crystal; symmetry; system; method; vibrational energy ħω of O in the fixed host (lower of two modes across the path) [meV]; vibrational energy ħω of O in the fixed host (higher of two modes across the path) [meV]
VSi2; P6222; O migration by the interstitial mechanism, at the highest saddle for diffusion in three dimensions, O next to 2 Si and 1 V; DFT-r2SCAN; 75; 88